DFT results

[PBEsol] BaMg2Sn2 [P4/nmm]: density of states within about 0.4 eV of the Fermi energy = 0.283 states/eV per atom
[PBEsol] Ca2Mg3Zn [R-3m], neutral O interstitial, 24-atom cell: density of states within about 0.4 eV of the Fermi energy = 0.587 states/eV per atom
[HSE06] U3Pt3Sn4 [I-43d] (remark: not the ground state): density of states within about 0.4 eV of the Fermi energy = 0.702 states/eV per atom, spin polarization ratio near the Fermi energy = -3.54 %, largest on-site spin moment = 2.127 Bohr magnetons
[LDA] WAlO4 [Cmmm], B substituting for O (next to 1 Al and 2 W), 25% B: density of states within about 0.4 eV of the Fermi energy = 0.353 states/eV per atom